Calculated properties

[LC-ωPBE-D3(BJ)/SMD//B3LYP-D4] Sn–O bond cleavage in Sn(OH)3-OSn(OH)3 (a cluster model of SnO2) by H2O2 in aqueous solution with the reagent's O–O bond left intact, 3 further explicit waters, etchant at 1 mol/L, a path on which the metal first binds the new group (remark: this method missed its lab check; includes the metal's uptake of water; the metal may hold too few waters; forms with a further bridge, which can be much lower, were left out): Gibbs free energy of the second intermediate (bond intact, new non-water ligand on the metal) relative to the separated reactants at 25 °C = -70.2 kJ/mol, ΔG(TS3, Sn–O cleavage) vs. separated reactants at 25 °C = -32.9 kJ/mol, ΔG(separated reactants → product complex) at 25 °C = -45.8 kJ/mol
[ωB97M-V/C-PCM//B3LYP-D4] the aqueous cleavage of the Si-O bond of Si(OH)3-OPO(OH)2 (a cluster model of phosphosilicate glass) by HF with H3O⁺, 3 further explicit waters, etchant at 1 mol/L, its parts already together, associative path (remark: this method missed its lab check): free energy of intermediate 2 (an adduct) with respect to the isolated reactants at 25 °C = -17.8 kJ/mol